DFT results

Calculations on monoclinic FeNi15Sr16O48 (Cm, no. 8) with r²SCAN+U yield a theoretical band gap of 1.52 eV.

Calculations on Y3VO6 (Cmc21) with r²SCAN+U yield a density of 5.13 g/cm³ and an energy above competing phases of 70 meV/atom.

Calculations on the point defect H_i in rhombohedral Ti2CN (R-3m, no. 166) with DFT (r2SCAN) yield a binding energy of one added H atom of -1.58 eV, a volume that one added H atom takes up of 2.8 Å³ and a change of the cell's net moment with one H atom added of 0.00 μB.

With DFT (r2SCAN), we obtain for the (10-10) facet of hexagonal CdHf2N (P63/mmc, no. 194) a work function of 3.96 eV.

With DFT (LDA), we obtain for monoclinic TiGeSi (C2/c, no. 15) a net magnetic moment of 0.00 μB per atom.

Calculations on tetragonal Al4V5 (I4/mmm, no. 139) with DFT (r2SCAN) yield a density of 4.71 g/cm³, a cohesive energy of 4.40 eV/atom and a states at Fermi level of 0.49 per eV per atom.

With r²SCAN with spin-orbit coupling, we obtain for tetragonal CuCaSeF (P4/nmm, no. 129) a spin splitting at the valence edge in r2SCAN of 0.000 meV, a linear coefficient of the valence edge's spin splitting in r2SCAN of 0.00 eV Å, a share of Rashba's pattern in the valence edge's spins in r2SCAN of 0.00 %, a spin splitting at the conduction edge in r2SCAN of 0.000 meV and a linear coefficient of the conduction edge's spin splitting in r2SCAN of 0.00 eV Å.

With DFT (r2SCAN), we obtain for the (111) facet of tetragonal Au5AgSi (P4/mmm, no. 123) a surface energy of 0.89 J/m².

With r²SCAN+U, we obtain for Ho8Cr7SbO32 (I222) a volume of 13.1 Å³ per atom.

As measured, Cd4SiS6 (Cc) has a band gap of 2.75 eV (monoclinic). Calculations on monoclinic Cd4SiS6 (Cc, no. 9) with hybrid DFT (HSE06) yield a theoretical least direct gap of 2.55 eV and a theoretical band gap with spin-orbit coupling of 2.55 eV.

With DFT (r2SCAN), we obtain for rhombohedral ScLa3O6 (R-3, no. 148) a theoretical least direct gap of 4.51 eV.

Calculations on the (101) surface of CsPbBr3 (Pnma) with r²SCAN+rVV10 yield a surface energy of 0.22 J/m².

Calculations on tetragonal GaRu6Co (P4/mmm, no. 123) with DFT (r2SCAN) yield a formation energy of 0.12 eV per atom.

Calculations on the point defect S_i in monoclinic ZnHg2Se3 (Cc, no. 9) with r²SCAN+rVV10 yield a binding energy of one added S atom of -1.17 eV, a volume that one added S atom takes up of 20.3 Å³ and a change of the cell's net moment with one S atom added of 0.00 μB.

With hybrid DFT (HSE06), we obtain for orthorhombic Sn2Ti3O10 (Cmm2, no. 35) a theoretical least direct gap of 3.40 eV and a theoretical band gap with spin-orbit coupling of 3.41 eV.

Calculations on cubic InMg3N (Pm-3m, no. 221) with DFT (r2SCAN) yield a bulk modulus of 77 GPa.

Calculations on the point defect V_O⁰ in triclinic Nb2Cu3O8 (P-1, no. 2) (O-rich limit) with DFT (PBEsol) yield a formation energy of 1.90 eV.

Calculations on tetragonal Mo2Ba3O7 (I4/mmm, no. 139) with hybrid DFT (HSE06) yield a theoretical band gap of 1.38 eV.

Calculations on PrCd3P3 (P63/mmc) with HSE06 with spin-orbit coupling where it matters, at 300 K (remark: without spin-orbit coupling) yield a density-of-states mass of the holes in HSE06 of 0.73 mₑ.

Calculations on rhombohedral Er2PbI2 (R-3m, no. 166) with HSE06+D3 (remark: 4f levels left out) yield a theoretical least direct gap of 0.92 eV.

Calculations on the (111) facet of cubic Ga5CuO8 (F-43m, no. 216) with DFT (r2SCAN) yield a surface energy of 1.04 J/m².

Measurements on ZnTe (F-43m) find a density of 5.636 g/cm³ (300 K) and a cohesive energy of 2.28 eV per atom (heats of formation). Calculations on cubic ZnTe with r²SCAN+rVV10 yield a density of 5.67 g/cm³ and a cohesive energy of 2.61 eV/atom.

When Al3Sc (Pm-3m) is measured, the shear modulus is 68 GPa (L1_2, 298 K) and the Young's modulus is 166 GPa (L1_2, 298 K). With r²SCAN+rVV10, we obtain for L12 Al3Sc (Pm-3m, no. 221) a shear modulus of 82 GPa and a Young's modulus of 191 GPa.

Calculations on hexagonal Al3AuMg3Ge2 (P-62m, no. 189) with DFT (r2SCAN) yield a formation energy of -0.31 eV per atom.